Crystal & Symmetry & System & Functional & E_surf [J/m2] \\
\hline
hexagonal Rb2Te2 & P-62m, No. 189 & (0001) surface & r²SCAN+rVV10 & 0.29 \\